DFT results

α-cristobalite SiO2(101) with 4.9 single silanols per nm², C atom (in C4H12NSi; bonded to 3 H and Si; one of 2 alike) of the adsorbed product of the step O-H* + SiMe2(NMe2)2 → O-SiMe2(NMe2)* + HNMe2, coverage 0.61 per nm² | PBEsol ΔSCF on r2SCAN+rVV10 geometries (remark: its lab check passed, but had no case like this; the product may have lower forms) | C 1s core-electron binding energy (CEBE) from the adsorbate-free substrate's vacuum level on a scale anchored to one measured line: 290.09 eV